Computed values

BaCuBiAs (space group No. 129) / DFT-PBEsol / DOS near E_F (about ±0.4 eV): 0.529 states/eV per atom